At the LAK on r²SCAN geometries level, ZnO (P63mc) with Nb on 2.08% of the Zn sites (8.8×10²⁰ cm⁻³) (periodic array of neutral dopants, at the undoped r2SCAN lattice, site symmetry m, no spin-orbit coupling) (remark: not checked against measurements; another form is close in energy, and other methods may prefer it) shows a mean energy of the minority-spin Nb d level in the conduction band (above the valence band edge) of 4.46 eV, a bottom of the minority-spin Nb d level in the conduction band (above the valence band edge) of 3.80 eV, a top of the minority-spin Nb d level in the conduction band (above the valence band edge) of 5.25 eV, a filling of the minority-spin Nb d level in the conduction band of 0.0 % and a share on Nb of the minority-spin Nb d level in the conduction band of 55 %.

According to DFT-r2SCAN, Nb-substituted InGaZnO4 (R3m, 25% of the Ga sublattice, 3.1×10²¹ cm⁻³) (crystalline, Ga and Zn in distinct layers, ordered neutral dopants, lattice constants fixed at pristine r2SCAN values, dopant site symmetry m, SOC neglected) (remark: not checked against measurements; another form is close in energy, and other methods may prefer it; dopant states pin the Fermi level, so the carrier count is an estimate) has a mean energy of the minority-spin Nb d level in the conduction band (above the valence band edge) of 4.70 eV, a bottom of the minority-spin Nb d level in the conduction band (above the valence band edge) of 4.14 eV, a top of the minority-spin Nb d level in the conduction band (above the valence band edge) of 5.34 eV, a filling of the minority-spin Nb d level in the conduction band of 0.0 % and a share on Nb of the minority-spin Nb d level in the conduction band of 62 %.